Q: What does vdW-DF3-opt1 give for tetragonal rubidium hexachlorotellurate(IV) (space group I4/m)?
A: The formation energy is -1.50 eV per atom.
Experiment gives Rb2TeCl6 (Fm-3m) a formation enthalpy of -1237 kJ/mol, or -1.425 eV/atom (single crystal, 298 K).

Q: What does PET-MAD-S 1.6 (machine-learned potential) give for rhombohedral ordered AlP0.25As0.25Sb0.5 (space group R3m)?
A: The formation energy is -0.40 eV per atom.

Task: estimate the DFT-HSE06 result for cubic Ba1 Zn1 (space group Pm-3m) (remark: doubtful: it includes the strain energy of another functional's geometry).
Answer: formation energy -0.14 eV per atom

Q: What does DFT-PBEsol give for orthorhombic In1 N5 Sc2 Y2 (space group Immm)?
A: The formation energy is -1.47 eV per atom.

Task: estimate the r2SCAN+SOC result for monoclinic C3 Si3 Sn2 (space group Pm).
Answer: formation energy 0.37 eV per atom

Q: What does DFT-HSE06 give for La2AlIn3Te6 (space group Cm) (remark: doubtful: it includes the strain energy of another functional's geometry)?
A: The formation energy is -0.86 eV per atom.

Task: estimate the DFT-HSE06 result for hexagonal Hf5 Zn1 (space group P-62m).
Answer: formation energy 0.03 eV per atom

Task: estimate the PET-OMat-S (machine-learned potential) result for orthorhombic ordered Mg0.25Zn0.75Se0.25Te0.75 (space group Pmm2).
Answer: formation energy -0.64 eV per atom

Q: What does PBEsol+D3(BJ) give for Sr2ZnNAs (space group P21/m) (remark: doubtful: it includes the strain energy of another functional's geometry)?
A: The formation energy is -0.91 eV per atom.

Q: What does DFT-HSE06 give for tetragonal La1 N2 Sb1 Y1 (space group I4mm) (remark: doubtful: it includes the strain energy of another functional's geometry)?
A: The formation energy is -0.72 eV per atom.

Q: What does DFT-PBEsol give for Fe9ZnCd2 (space group Cmmm) (remark: doubtful)?
A: The formation energy is 0.21 eV per atom.

Task: estimate the r2SCAN+D3(BJ)-ATM result for monoclinic ordered Y2NBr0.5Cl2.5 (space group Cm).
Answer: formation energy -2.49 eV per atom